Computed values

[r2SCAN] cubic VMnRh2 (Fm-3m, cubic): theoretical density = 9.34 g/cc, cohesive energy = 5.12 eV/atom, density of states at the Fermi level = 0.71 per eV per atom
[r2SCAN+U] trigonal BiMnAsO6 (P312, trigonal): maximum magnetic moment on an individual atom = 2.59 μB, μ_0M_s = 0.00 T, energy change from FM to the most stable non-FM ordering = -5 meV per magnetic atom
[r2SCAN] orthorhombic HfMn3Rh4 (Cmmm, orthorhombic): theoretical density = 10.59 g/cc, signed distance to the hull of all other phases (positive above) = -23 meV per atom, cohesive energy = 5.39 eV/atom, density of states at the Fermi level = 0.35 per eV per atom
[DD-r2SCANH with spin-orbit coupling] LaYN2 (R-3m): theoretical band gap Eg = 1.0 eV
[r2SCAN] 6R-CaSi2 (R-3m): compression modulus = 67 GPa
[PBE] tetragonal Tb2Pt2Sn (P4/mbm, tetragonal): ΔHf = -1.1 eV/atom
[r2SCAN] NbGaSi (P3212): ΔHf = -0.3 eV/atom
[r2SCAN] MoP2O7 (P21): maximum magnetic moment on an individual atom = 1.10 μB, μ_0M_s = 0.17 T, energy change from FM to the most stable non-FM ordering = 2 meV per magnetic atom